First-principles data

DFT-HSE06 run on hexagonal GaN, Ru on the Ga site (Ru_Ga) finished: minimum Ru–N interatomic distance in charge state +2 = 1.88 Å, off-center distance of the Ru dopant, charge state +2 = 0.07 Å, minimum Ru–N interatomic distance in charge state +1 = 1.92 Å, off-center distance of the Ru dopant, charge state +1 = 0.08 Å, minimum Ru–N interatomic distance in charge state 0 = 1.99 Å, off-center distance of the Ru dopant, charge state 0 = 0.11 Å